Simulation summary

DFT-r2SCAN gives the orthorhombic Mg3S2Se(100) surface (Immm, #71) (d_slab = 5.6 Å) a specific surface energy of 1.1 J m-2.
DFT-r2SCAN gives the rhombohedral MgScPd4Ga2(10-10) surface (R-3m, #166) (d_slab = 6.4 Å) a specific surface energy of 1.4 J m-2.
DFT (LDA) predicts that the (100) surface of YNiCuSi2 (I-4m2) (7.9 Å film) (remark: doubtful: it includes the strain energy of another functional's geometry) has a specific surface energy of 2.1 J m-2.
BEEF-vdW predicts that the hexagonal CaAs(10-10) surface (P-62m, #189) (d_slab = 4.5 Å) (remark: doubtful: it includes the strain energy of another functional's geometry) has a specific surface energy of 0.9 J m-2.
PET-MAD-S 1.6 (machine-learned potential) predicts that the hexagonal YAgAl(10-10) surface (P-62m, #189) (d_slab = 18.6 Å) has a specific surface energy of 1.4 J m-2.
DFT-r2SCAN gives the orthorhombic Ag2ZnF5(001) surface (Cmcm, #63) (d_slab = 10.6 Å) a specific surface energy of 0.2 J m-2.
DFT-HSE06 gives the (001) surface of BaSiO3 (P212121) (6.2 Å film) a specific surface energy of 0.4 J m-2.
As measured, InP (F-43m) has a surface energy of 0.86 J/m² (single crystal, (110) face, indentation bend fracture). vdW-DF3-opt2 gives the (001) surface plane of tetragonal InP (indium monophosphide) (P4_2/mnm, #136) (d_slab = 10.4 Å) (remark: doubtful: it includes the strain energy of another functional's geometry) a specific surface energy of 0.7 J m-2.
DFT-HSE06 predicts that the tetragonal CrGeO4(110) surface (I4_1md, #109) (d_slab = 8.8 Å) (remark: doubtful: it includes the strain energy of another functional's geometry) has a specific surface energy of 1.3 J m-2.
DFT-r2SCAN gives the orthorhombic Ba2PtSi(010) surface (Amm2, #38) (d_slab = 7.5 Å) a specific surface energy of 0.8 J m-2.
DFT-r2SCAN predicts that the orthorhombic MgCd2SSe2(010) surface (Cmc2_1, #36) (d_slab = 10.9 Å) has a specific surface energy of 0.4 J m-2.
vdW-DF-cx gives the (10-10) surface of BaIrGa2 (P63/mmc) (3.7 Å film) (remark: doubtful: it includes the strain energy of another functional's geometry) a specific surface energy of 1.2 J m-2.